Calculations on a Si dangling bond (backed by two Si and one O) with added H near the interface of SiO2 on Si(001) under 1.5% biaxial tension (0.8 Å deep in Si, measured from interface 2) with hybrid DFT (HSE06) (remark: one site in one model; a lower structure may be missing; this method missed its lab check) yield an energy gained on binding H from an interstitial site 8.2 Å deep in the Si (positive if bound), with EF at the Si valence-band maximum of 1.54 eV, a BE vs. interstitial H at depth 8.2 Å in Si (EF at Si midgap, positive = bound) of 2.42 eV and an energy gained on trapping H from an interstitial site 8.2 Å deep in the Si with EF at the bottom of the Si conduction band of 2.48 eV.